First-principles data

Measurements on BiFeO3 (perovskite, R3c) find an ordered moment of 3.7 μB (for Fe, neutron diffraction). We ran r²SCAN on BiFeO3 [R3m] and found that its largest spin moment on one atom is 3.958 μB.